According to vdW-DF-cx, Sr3NbN3 [Cmcm] (on the lattice of Ca3NbN3) (remark: doubtful) has a hole mass (harmonic mean over directions) of 1.414 m_e.

According to PET-MAD-S 1.6 (machine-learned potential), AgCdAlTe3 [Cm] has a volume of 32 Å³/atom.

According to DFT (PBEsol), Ga4N3P [Amm2] has a bulk modulus of 141 GPa.

According to rev-vdW-DF2, SnTeS4 [P-1] has a volume of 24 Å³/atom.

At the DFT (r2SCAN) level, ZrCo2Ge3 [I4/mmm] ((001) in-plane biaxial strain of -3%) shows a lattice constant a of 3.798 Å, a lattice constant c of 24.31 Å, a density of 8.087 g/cm³, a mean distance to the nearest neighbour of 2.372 Å, a shortest distance from Co to its first shell of neighbours of 2.259 Å and a longest distance from Co to its first shell of neighbours of 2.326 Å.

At the DFT (r2SCAN) level, Co2NiAl5 [R-3m] (at p = 4.5 GPa) shows a magnetic moment of 0.5 μB/atom.

At the DFT (r2SCAN) level, Sc4In2BN7 [I4mm] shows a density of 5.405 g/cm³, a mean distance to the nearest neighbour of 2.004 Å, a lattice constant a of 3.251 Å, a lattice constant c of 30.12 Å and a mean distance from the B site to its 6 nearest neighbours of 2.062 Å.

At the DFT (PBEsol) level, Mg2SSe [Pmmn] shows a formation energy of -1.4 eV/atom.

At the GW (G₀W₀@r2SCAN) level, Cs3SF [Pm-3m] (at the lattice parameters of Rb3SF) (remark: doubtful: the result may have an error that comes from the set-up or the analysis) shows an onset of strong absorption (10 per μm) of 4.775 eV, a reflectance at 589 nm of 9.633 %, a refractive index at 589 nm of 1.900, a refractive index at 193 nm of 2.104 and an extinction coefficient at 193 nm of 1.106.

At the rev-vdW-DF2 level, In2Mg2O5 [P-3m1] (remark: doubtful) shows a hole mass (harmonic mean over directions) of 0.839 m_e.

At the PET-OMat-S (machine-learned potential) level, MnIr3Ga4 [Im-3m] (remark: not the ground state) shows a volume of 14 Å³/atom.

According to PET-MAD-S 1.6 (machine-learned potential), PtBiS [P213] has a lowest optical phonon at the zone centre (negative if imaginary) of 52.16 cm⁻¹.

According to DFT (PBEsol), Au8Ag [I4/mmm] (+1% uniaxial strain along [110]) (remark: doubtful) has a density of states within about 0.2 eV of the Fermi level of 0.252 states/eV per atom.

According to DFT (r2SCAN), Nb3Ru [Pm-3n] (-1% uniaxial strain along [111]) has a volume of 17 Å³/atom.

At the PET-OMat-S (machine-learned potential) level, PtAl4Si [P4/mmm] shows a shear modulus (Hill average) of 37.50 GPa, a Young's modulus (Hill average) of 98.97 GPa, an elastic constant C11 of 151.8 GPa, an elastic constant C12 of 65.74 GPa, an elastic constant C13 of 69.62 GPa and an elastic constant C33 of 115.3 GPa.

At the GW (G₀W₀@r2SCAN) level, Ag2ZnSiSSe3 [Cm] (+2.4% biaxial strain in the (001) plane, other dimensions held) shows a calculated smallest direct gap of 1.774 eV.

At the DFT (r2SCAN) level, Co8PtIr [P3m1] (remark: doubtful: it includes the strain energy of another functional's geometry) shows a formation energy of 0.0 eV/atom.

According to DFT (LDA), PuSi3 [Pm-3m] (remark: not the ground state) has a magnetic moment of 1.0 μB/atom.

According to r2SCAN+D3(BJ), TaMo4Se10 [P1] has a lattice constant a of 5.791 Å, a lattice constant b of 6.656 Å, a lattice constant c of 8.847 Å, a density of 7.293 g/cm³, a mean distance to the nearest neighbour of 2.529 Å and a shortest distance from Ta to its first shell of neighbours of 2.556 Å.

According to EV93, SnGe [C2/m] ((001) in-plane biaxial strain of -0.8%) has a density of states within about 0.2 eV of the Fermi level of 0.009 states/eV per atom.

According to PET-OMat-S (machine-learned potential), Ag2Cu2TiS4 [I-42m] has a bulk modulus of 59 GPa.

According to DFT (r2SCAN), HfZr3Ti3Sn [P3m1] has a volume of 21 Å³/atom.

At the PBE0 level, F [Fmmm] (at p = 6 GPa) shows a calculated band gap of 6.1 eV.

At the hybrid DFT (HSE06) level, Cd5HgO6 [C2/m] ((001) in-plane biaxial strain of +0.8%) (remark: doubtful) shows a calculated smallest direct gap of 0.291 eV.

At the hybrid DFT (HSE06) level, CaAgSn2 [P4/nmm] (remark: without LO-TO splitting) shows a highest zone-center phonon of 193 cm-1.

According to r2SCAN-L, Ba2P2O5 [P4/mmm] (on the lattice of Ba2V2O5) has a density of states within about 0.2 eV of the Fermi level of 0.111 states/eV per atom.

According to DFT (LDA), davemaoite (CaSiO3) [Pm-3m] ((001) in-plane biaxial strain of -0.75%) has a hole mass (harmonic mean over directions) of 0.878 m_e.

At the DFT (LDA) level, Cu2ZnGeS4 [Ama2] (remark: doubtful: it includes the strain energy of another functional's geometry) shows a formation energy of -0.4 eV/atom.

At the Stillinger-Weber (force field) level, HgZnSeTe [Pmn21] (uniaxially strained by +0.5% along [100]) shows an energy relative to the unstrained cell of 0.098 meV/atom and a uniaxial stress, positive in tension of 0.230 GPa.

According to hybrid DFT (HSE06), NaFeO3 [R-3] has a formation energy of -1.2 eV/atom.

At the rVV10 level, Sn2SbTe2Se [Pm] shows a formation energy of -0.2 eV/atom.

According to DFT (r2SCAN), NaBiTi2O6 [C2/m] has a formation energy of -2.6 eV/atom.